Computed values

| Formula | Space group | System | Functional | Remark | Result |
|---|---|---|---|---|---|
| gas-phase ligand exchange Cu(dmap)2 + BH3 → CuH(dmap) + BH2OCH(CH2N(CH3)2)(CH3) | - | dmap: 1-dimethylamino-2-propoxide | ωB97M-V//ωB97X-D3(BJ) | - | transmission coefficient κ (Eckart tunneling, highest TS, 100 °C) 1; transmission coefficient κ (Eckart tunneling, highest TS, 200 °C) 1; transmission coefficient κ (Eckart tunneling, highest TS, 300 °C) 1; transmission coefficient κ (Eckart tunneling, highest TS, 400 °C) 1 |
| TaSi2 | P6_222 | Si lattice sites left vacant at random, 3.2 defects per 100 lattice sites, i.e. 5% of the Si sublattice | GGA-PBEsol | - | mass density 9.10 g/cm³; volume dilatation referred to a perfect lattice of as many sites (uncertain by no less than 0.5 percentage points) -0.5 % |
| elementary step BHF2* + * → BHF* + F* on Ir(211) | - | - | harmonic transition-state theory on optB88-vdW//rev-vdW-DF2 | the same calculation in rev-vdW-DF2 missed its lab check on barriers; only an estimate, as no saddle converged | lg(k_fwd/s⁻¹) at 200 °C 7.5; lg(k_fwd/s⁻¹) at 300 °C 8.2; lg(k_fwd/s⁻¹) at 400 °C 8.6; log10 of the reverse rate coefficient in s⁻¹ per surface site at 300 °C, for unit coverages of the reacting species 10.2; log10 of the reactive uptake coefficient per gas-surface collision at T = 300 °C -4.2 |
| a-In–Ga–Zn–O with cation ratio In:Ga:Zn = 3:1:1 | - | O atom (of a hydroxyl; neighbours In at 2.12 Å (which has 7 O), In at 2.18 Å (6 O); H at 0.992 Å; 0.99 Å from the defect) at interstitial H (charge +1; as a hydroxyl; nearest metals In at 2.4 Å, In at 2.8 Å, Zn at 2.8 Å, In at 2.8 Å and In at 2.9 Å) | r2SCAN with half a core hole | such values missed their lab check; a learned potential made the glass | O K-edge absorption onset shift relative to the same atom without the defect 1.87 eV; O K-edge absorption centroid shift relative to the same atom without the defect 1.63 eV |
| OSG (SiCOH) with a Si-CH2-Si to Si-O-Si ratio of 1:3 (Si32C16O48H32 cell) | - | one He atom, min.-energy site, 1 cell, d(center–nearest atom) = 2.79 Å in pristine glass, min. contact d(He···H) = 2.80 Å | r2SCAN on r2SCAN+rVV10 geometries | not checked against measurements; the glass is a bond-switching model | incorporation energy E_inc (free-gas reference, negative means bound) 0.00 eV |
| AlN | - | B-for-N substitution (B_N), charge state +4, off-site B (interstitial–vacancy-like), free-carrier scattering neglected, defect concentration 1×10²⁰ cm⁻³, directionally averaged | r2SCAN + T-matrix and Boltzmann transport | this method missed its lab check on dopants that give free carriers | lattice thermal conductivity at room temperature with defect scattering from the mass difference only 342 W/(m·K) |
| the reaction cyclo[CH2CH2CH2CH2CH2CH]* → cyclo[CH2CH2CH2CH2CHCH]* + H* on Ru(0001) | - | - | harmonic transition-state theory on optB88-vdW//rev-vdW-DF2 | the same calculation in rev-vdW-DF2 missed its lab check on barriers | lg(k_fwd/s⁻¹) at 200 °C 9.8; lg(k_fwd/s⁻¹) at 300 °C 10.4; lg(k_fwd/s⁻¹) at 400 °C 10.8; log10 of the reverse rate coefficient in s⁻¹ per surface site at 300 °C, for unit coverages of the reacting species 6.2 |
| gaseous ClOF⁺ | - | doublet, cation of: fluorooxochlorine | ωB97X-D3(BJ) | - | zero-point vibrational energy 0.151 eV |
| polar orthorhombic (Pca21) ZrO2 with Al on 6.25% of the cation sites, Ce on 3.12% of the cation sites and compensating vacancies on 1.56% of the O sites | - | stress-free, one quasi-random Zr29Al2CeO63 cell, uniform polarization reversal through the tetragonal structure | r2SCAN+rVV10 | this method missed its lab check; real films switch at far lower fields | forward intrinsic coercive field (maximum-slope estimate from the switching path) 7.9 MV/cm; intrinsic E_c from the steepest slope of the path (backward) 7.9 MV/cm |
| hexagonal La2O3 | - | vacancy-F pair (v_La–F_O), lowest-energy configuration for each charge state | HSE | not checked against measurements | ΔE^f (q = -4, E_F = E_v, hydrostatic, ΔV/V_0 = +1.5%) -170 meV; change in defect formation energy at -2% biaxial strain in the (001) plane for charge state -4, with the Fermi level at the VBM 142 meV; change in defect formation energy at +2% biaxial strain in the (001) plane for charge state -4, with the Fermi level at the VBM -791 meV; ΔE_form (-1% strain, uniaxial stress ∥ [100], q = -4, E_F at VBM, most stable orientation) -119 meV; ΔE_form (+1% strain, uniaxial stress ∥ [100], q = -4, E_F at VBM, most stable orientation) -121 meV |
| cubic Sc2O3 | Ia-3 | Y-for-Sc substitution (Y_Sc), Wyckoff position 24d, 6 O neighbors, mean distance 2.12 Å, chemical potentials referenced to the elemental phases (Δμ_i = 0) | HSE | a hybrid suits this metal reservoir poorly; not checked against measurements | defect formation energy E^f for a mid-gap Fermi level 0.38 eV; preferred defect charge q with the electron chemical potential at mid-gap 0.00 e; E_f(q = 0, E_F = E_VBM) 0.38 eV |
| amorphous In-Ga-Zn oxide (In:Ga:Zn = 2:2:1) | - | O atom (bonded to 1 In, 1 Ga and 2 Zn at 1.88 to 2.18 Å), defect-free, quenched sample 5 | r²SCAN | such values missed their lab check; a learned potential made the glass | ¹⁷O quadrupolar coupling constant C_Q 2.56 MHz; asymmetry parameter η of the electric field gradient tensor 0.39 |
| CuAl2 | I4/mcm | C trapped at a vacancy of Cu, C next to 5 Al | RPBE on rescaled r2SCAN geometries | not checked against measurements | interstitial C–vacancy binding energy without zero-point correction (positive = attractive) 0.30 eV; trapping energy of interstitial carbon at the vacancy (positive if trapping is favourable, including r2SCAN zero-point energy) 0.30 eV |
| gas-phase reaction between MoF6 and atomic H yielding MoF5 and HF by abstraction | - | - | transition-state theory with Eckart tunneling on ωB97M-V//ωB97X-D3(BJ) | not checked against measurements | log10 of the fraction of collisions leading to reaction at 100 °C (high-pressure limit) -5.6; log10 of the fraction of collisions leading to reaction at 200 °C (high-pressure limit) -4.7; log10 of the fraction of collisions leading to reaction at 300 °C (high-pressure limit) -4.1; log10 of the fraction of collisions leading to reaction at 400 °C (high-pressure limit) -3.6 |
| atomic Br adsorbed on Si-terminated tetragonal MoSi2(112) precovered with 12.1 O per nm² | - | 1.24 nm² cell | RPBE//rev-vdW-DF2 | the same calculation in rev-vdW-DF2 missed its lab check on clean surfaces; the surface itself rearranges; the layer has a lower arrangement that the search missed; may include a further rebuilding of the surface | adsorption energy E_ads (negative = bound) -2.33 eV; adsorption energy relative to that on the clean surface (positive = destabilized) 0.56 eV |
| dissociative electron capture by gaseous Ni(CO)2(N2) to form the Ni(CO)2⁻ anion and neutral N2 | - | - | r2SCAN-D4//ωB97X-D3(BJ) | not checked against measurements; the double hybrid and the other functionals disagree | thermochemical threshold at 0 K 0.10 eV |
| Ge(111) with a monolayer of H (one on each outermost Ge atom) | - | etch step (*Ge)3GeF + H2O(g) → (*Ge)2GeF(OH) + *GeH (H2O breaking the Ge-Ge back bond), simulation cell of 1.25 nm² | HSE06-D3(BJ)//r2SCAN+rVV10 | not checked against measurements | E_ads of the reactant (negative if bound) -0.30 eV; energy change on forming the product from the separated reactants 0.69 eV |
| Si40C44H60 model of a-SiC:H at 42 at% H | - | one HCl molecule, one amorphous cell, at the diffusion path's bottleneck, nearest atom 1.55 Å from its center in the gas-free matrix, minimum penetrant–matrix distance H–H 1.39 Å | r2SCAN+rVV10 | the glass is a bond-switching model; for the intact gas, which may also react with the glass | jump distance 3.9 angstrom; largest net atomic displacement in the glass network on barrier crossing 0.7 angstrom; saddle-point energy of that single hop relative to its higher-energy endpoint (lower-precision settings) 0.29 eV; E_TS − E(deeper site) for that single hop at coarser settings 0.97 eV |
| TiF4* dissociation to TiF3* + F* on the (110) face of the γ phase of TiAl, Al-terminated | - | - | harmonic transition-state theory on r2SCAN+rVV10//rev-vdW-DF2 | the same calculation in rev-vdW-DF2 missed its lab check on barriers; the energy of spin polarization is rev-vdW-DF2's; the slab's lower magnetic state isn't used | log10 of the reverse rate coefficient in s⁻¹ per surface site at 300 °C, for unit coverages of the reacting species 10.8 |
| the gas-phase dissociation i-C3F7I⁺ → CF3CFICF2⁺ + F | - | parent molecule: heptafluoro-2-iodopropane | ωB97M-V//ωB97X-D3(BJ) | not checked against measurements | fragmentation energy at 0 K 3.31 eV |
| protolysis reaction MoF6(g) + (CH3)3CNH2(g) → Mo((CH3)3CNH)F5(g) + HF(g) | - | - | PBE0-D3(BJ)//ωB97X-D3(BJ) | the same calculation in ωB97M-V missed its lab check on activation energies | enthalpy barrier at 298 K with respect to the free reactants on the singlet potential energy surface 57.6 kJ/mol |
| a-InGaZnO4 obtained at a quenching rate of 3 K ps⁻¹ | - | O atom (bonded to 2 In and 1 Ga; 3.69 Å from the defect) at interstitial H (charge +1; as a hydroxyl; nearest metals Zn at 2.4 Å, Zn at 2.4 Å, In at 2.6 Å, Zn at 2.7 Å and In at 2.9 Å) | HSE06 on r2SCAN geometries | such values missed their lab check; a learned potential made the glass | ¹⁷O quadrupolar coupling constant C_Q 4.06 MHz |
| gas-phase reaction SiH2Me2 + H2O → SiHMe2(OH) + H2 | - | - | CCSD(T)//PBE0-D3(BJ) | not checked against measurements; the barrier from the reactants' complex may be much higher | enthalpy of activation at 298 K (one step, relative to separated reactants) 156.8 kJ/mol |
| the reaction Al(C2H5)3* → Al(C2H5)2* + C2H5* on Al/Ni-terminated NiAl(110) precovered with 5.3 C2H5 per nm² | - | 0.94 nm² cell | RPBE//rev-vdW-DF2 | counts from the reactant's rearranged layer; the top may be too high, as its layer is in a higher form than the reactant's | TS energy vs. gas-phase reactant 4.04 eV |